Computed values

| compound | space group | system | functional | remark | result |
|---|---|---|---|---|---|
| monoclinic La₂Ni₃Si₂ | C2/m, no. 12 | - | PBEsol | - | formation energy -0.65 eV atom⁻¹ |
| rhombohedral Ti₇Ni₆(101̄1) surface | R3̄m, no. 166 | t_film = 4.1 Å | r2SCAN | - | electron work function 4.03 eV |
| hexagonal Mn₄AlC₂As | P6̄m2, no. 187 | Si replacing C (Si_C), 1/8 substitution | r2SCAN | - | DOS within ~0.4 eV of E_F 0.431 states/eV per atom; spin polarization around the Fermi energy -19.99 %; total magnetization of the cell 32.29 μ_B; largest on-site spin moment 2.473 μ_B |
| VCr₄Al | - | film, in (101) orientation,, thickness: approx. 8 Å | r2SCAN | doubtful | electron work function 4.05 eV |
| hexagonal Cu₅In | P6̄2m, no. 189 | - | LDA | - | calculated E_gap 0.00 eV |
| orthorhombic CaPdBi | Pnma, no. 62 | - | r2SCAN | - | V/N 24.2 Å3/atom |
| rhombohedral Ca₃ScCoO₆ | R3̄c, no. 167 | Ni replacing Co (Ni_Co), 1/4 substitution | PBEsol+SOC | - | total magnetization of the cell 1.002 μ_B; largest on-site spin moment 0.711 μ_B; largest absolute orbital contribution to an atom's magnetic moment 0.043 μ_B |
| monoclinic Cs₃IrF₆ | C2/m, no. 12 | - | PBEsol | doubtful | conduction-band effective mass 1.74 mₑ |